{"formula": "Mn2Co3Ni3", "sg": "P-4m2", "xc": "RPBE", "DOS near EF (about ±0.2 eV) [states/eV per atom]": 1.370, "spin polarisation in the vicinity of the Fermi level [%]": -0.42, "maximum local spin moment [Bohr magnetons]": 2.904}
{"formula": "Ba2HfReO6", "sg": "P4/mmm", "case": "shear strain of +3.38% between the [110] and [001] directions", "xc": "GGA-PBE", "DOS near EF (about ±0.2 eV) [states/eV per atom]": 0.269, "strain energy Es [meV per atom]": 3.953, "stress in shear [GPa]": 2.726}